HSE06 predicts that Mn4Pt2ZnCu (C222, No. 21) has a formation energy of -0.53 eV/atom.
PBEsol predicts that In4NAs3 (P3m1, No. 156) has a bulk modulus K of 63 GPa.
HSE06 gives Cs2SnCl3Br (I4mm, No. 107) a calculated bandgap energy of 2.18 eV.
PET-MAD-S 1.6 (machine-learned potential) gives AgCuIn2S4 (I-42m, No. 121) a bulk modulus K of 63 GPa.